Cu2Cr3TiSe8 [R-3m] by DFT-r2SCAN → density of electronic states at εF 0.31 per eV per atom
Na4ZnBr6 [Cc] by r²SCAN+rVV10 → Zn 3d electron count per atom (filled states) 10, centroid of the occupied Zn 3d PDOS (E_VBM = 0) -5.24 eV, Br 4p electron count per atom (filled states) 5.7, centroid of the occupied Br 4p PDOS (E_VBM = 0) -1.01 eV
ordered Cu3Ga0.5Al0.5 [Pmm2] by DFT-r2SCAN → computed VBM–CBM gap 0.00 eV
Cr2AlB6 [P6/mmm] by DFT-r2SCAN → logarithmic volume derivative of the magnetic moment 1.78, B 224 GPa
LiPuOTe [P4/nmm] by DFT-r2SCAN → O quadrupolar coupling constant CQ (absolute value) 0.654 MHz, max. NQR freq. (O) 0.195 MHz, principal component of the electric field gradient at the tellurium site 3.26 ×10²¹ V/m², Te-site field-gradient asymmetry parameter 0.18
K2PuO2Cl4 [C2/m] by r²SCAN+rVV10 → computed lowest direct bandgap 1.36 eV, computed band gap including spin-orbit coupling 1.24 eV
PtCu4Au2 [I4/mmm] by DFT-r2SCAN → real dielectric function ε1(633 nm) -9.7, Im(ε) at 633 nm 15
Ca2ZnSb2 [Cmc21] by r²SCAN+rVV10 → bulk modulus 40 GPa